Calculated properties

* α-Al2O3 (space group R-3c), La_Al–La_Al complex, charge -1, spin 1/2, about C1 symmetry, nucleus: Al with 6 O at 1.81 to 1.99 Å, 3.86 Å from the atom with the most spin: PBEsol on HSE06 geometries quadrupole coupling eQVzz/h of ²⁷Al -4.78 MHz, net spin on the atom (in its Voronoi cell) 0.011 electrons